DFT results

- AgCu₂GeTe₄ [#121]: r²SCAN+rVV10 E_f -0.09 eV/atom
- Bi8Ga16TeS31 [P1]: r²SCANh net spin moment 0.00 μB per atom
- Mn3WO6 [R-3], neutral O vacancy, O-rich: DFT (r2SCAN) formation energy E_f 5.05 eV
- lanthanum rhodium germanide (LaRh₄Ge₆) [#121]: DFT (r2SCAN) mass per unit volume 8.32 g/cc, E_hull (compound itself excluded from the hull) 44 meV per atom, cohesive energy (E_coh) 5.08 eV/atom, DOS(EF) 0.31 per eV per atom